Calculated properties

[DD-RSH-CAM] CaAlO4B (space group Ccc2, #37): computed energy gap = 9.24 eV
[DD-r²SCANH with spin-orbit coupling] AlZnSbTe (space group Pmn2_1, #31): energy by which the lowest direct gap exceeds the band gap with the DD-r2SCANH functional = 0.04 eV
[HSE06] zircon-type cerium(IV) orthosilicate: computed smallest valence-to-conduction band separation at the same k-point = 3.39 eV, ρ = 5.14 g/cc, ΔE vs. competing phases = 23 meV atom⁻¹
[r²SCAN] Ir5ZnGa4 (space group P4/mmm), (111) surface: workfunction = 5.02 eV
[r²SCAN] Co4SmB4 (space group P4_2/n, #86) (remark: 4f moments left out; the magnetic order is undecided): largest atomic magnetic moment = 0.47 μ_B, magnetisation μ0M = 0.00 T, absolute spin polarisation at the Fermi level = 0.00 %, energy by which FM order is favored over the best competing order = -2 meV per magnetic atom
[BEEF-vdW] Pt8RhRe2 (space group C2/m, #12): formation energy from the elements = -0.09 eV/atom
[r²SCAN+rVV10] PtSe (space group P4_2/m, #84) (remark: with spin-orbit coupling): ΔE vs. competing phases = 43 meV atom⁻¹
[r²SCAN+rVV10] CuAl2-type NiZr2, (112) face, ISPIN = 1: specific surface energy = 2.18 J m⁻²
[r²SCAN+rVV10] V3Zn2LiO8 (space group C2/m, #12): largest atomic magnetic moment = 1.13 μ_B, magnetisation μ0M = 0.00 T, energy by which FM order is favored over the best competing order = -12 meV per magnetic atom
[r²SCAN] InSr11Ba24O36 (space group Pm, #6): ρ = 5.73 g/cc, ΔE vs. competing phases = 40 meV atom⁻¹, E_coh = 5.16 eV/atom
[RPBE] CuNi4La2Ge3 (space group P4mm, #99), (103) face: adsorption energy of CO calculated with the RPBE functional = -1.24 eV
[HSE06] NaPrC2O6 (space group Pmc2_1, #26) (remark: 4f levels left out): computed energy gap = 6.62 eV
[r²SCAN] TaNi (space group R-3m), (0001) surface (remark: on the TaNi side of (0001), C next to Ta, H to Ni and Ta): r²SCAN barrier height ΔE‡ for dissociating adsorbed CH4 = 0.59 eV, ΔE‡_diss from CH4(g) (r²SCAN) = 0.333 eV, dissociative chemisorption energy of CH4 with fragments on neighbouring sites at the r²SCAN level = -0.67 eV, transition-state energy ETS for dissociative adsorption of CH4 (r²SCAN) = 0.33 eV
[r²SCAN] MoScN2 (space group R-3m, #166): compression modulus = 256 GPa
[G0W0 from r²SCAN] double perovskite tricalcium tellurate: computed G0W0 band gap = 6.33 eV
[r²SCAN+rVV10] CuY2Sb4 (space group P-4m2, #115): shear modulus μ = 38 GPa, Young's modulus (Y) = 99 GPa
[r²SCAN+rVV10] Sn4Se4Br (space group I4/m, #87): formation energy from the elements = -0.47 eV/atom
[r²SCAN] InCu2S3 (space group Fdd2, #43), (100) face: workfunction = 5.58 eV
[RPBE against the same mixture relaxed again] Ba3Ga3N5 (space group C2/c), compare: mixture: RPBE energy relative to the mixture of competing phases = 1 meV atom⁻¹
[r²SCAN, against HSE06's band edges] Ag2Al2SeS3 (space group C2), Cr on Al's site: defect donor level below the conduction band edge = 2.01 eV, defect acceptor level above the valence band edge = 1.93 eV, depth ΔE of the deepest defect level from the closer of Ec and Ev = 0.98 eV
[r²SCAN] TlMoHf2 (space group Fm-3m, #225): formation energy from the elements = 0.05 eV/atom
[derived from a search for surface states (r²SCAN+rVV10)] BaYCuTe3 (space group Cmcm) (remark: may differ on a face or cut of like energy): surface-to-bulk band gap ratio (semilocal DFT) = 100 %
[r²SCAN+rVV10] wurtz-stannite CdCu2SiSe4: electron DOS mass = 0.12 m_0, density of states effective mass of holes mdh = 1.02 m_0, minimum interband spacing to the next-higher band over near-edge electron states = 0.69 eV, m*e along the lightest axis = 0.12 m_0, maximum directional electron effective mass = 0.14 m_0, absolute CBM offset between spin channels = 0.00 eV
[HSE06] Al2BiNdO6 (space group R3, #146) (remark: 4f levels left out): computed energy gap = 4.48 eV
[PET-MAD] hexagonal perovskite barium nickel trioxide, (10-10) face: machine learning force field (MLFF) energy of nondissociative H2O adsorption at MLFF-relaxed geometries = -1.00 eV
[HSE06] RuPd8Se15 (space group R3, #146): computed energy gap = 0.00 eV
[r²SCAN] W2CuDyO8 (space group P2/c, #13): atomic volume = 12.1 Å³/atom
[r²SCAN+rVV10] LaGe (lanthanum monogermanide) (space group Cmcm, #63), (021) face: workfunction = 2.33 eV
[r²SCAN+U] FeGd2SbO7 (space group Imma, #74): formation energy from the elements = -2.75 eV/atom
[r²SCAN] Mg2Ag5Sn (space group Pbam): formation energy from the elements = -0.10 eV/atom
[r²SCAN+rVV10] half-Heusler CuMgSb (space group F-43m, #216): net magnetic moment μ = 0.00 Bohr magnetons per atom
[r²SCAN+rVV10] Au2RbSb2 (space group C2/m, #12), (40-1) face: specific surface energy = 0.43 J m⁻²